formula  symmetry  method  states at the Fermi level [per eV per atom]
LaGaGe2  P-3m1, No. 164  DFT-r2SCAN  0.53
Ba2Cu6As5  I4/mmm, No. 139  DFT-r2SCAN  0.43
Ti2S  Pnnm, No. 58  DFT-r2SCAN  0.62
CoAsTe  Pmn21, No. 31  DFT-r2SCAN  0.16
Mg4Pd15Te  P4/mmm, No. 123  DFT-r2SCAN  0.82
Ta5Nb4Sn2  P-1  DFT-r2SCAN  0.81
YPdPt2  P4/mmm, No. 123  DFT-r2SCAN  0.61
Zn5Al  P4/mmm, No. 123  DFT-r2SCAN  0.25
A-site-ordered perovskite HoCu3Mn4O12  -  r²SCAN+U  0.14
Ca5Zn4Al  P4/mmm, No. 123  DFT-r2SCAN  0.58
SrAg3Zn  P63/mmc, No. 194  DFT-r2SCAN  0.38
Hf2Cu2Ga3  C2/m, No. 12  DFT-r2SCAN  0.36